## Sn4InPd3Ba2 (No. 115)
r2SCAN meta-GGA results
mean atoms-in-molecules (AIM) charge on Ba: 1.26 e
mean atoms-in-molecules (AIM) charge on Pd: -0.84 e
mean atoms-in-molecules (AIM) charge on In: 0.05 e
mean atoms-in-molecules (AIM) charge on Sn: -0.01 e

## In2MgTe4 (No. 166)
r²SCAN+rVV10 shifted to the HSE06 gap results
n(0): 2.86
optical dielectric constant: 8.18
real refractive index (589 nm): 3.23
optical anisotropy Δn in the long-wavelength limit: 0.301
birefringence value (Δn) at λ = 589 nm: 0.603
photon energy hν at the 1 per micron onset of direct absorption: 1.55 eV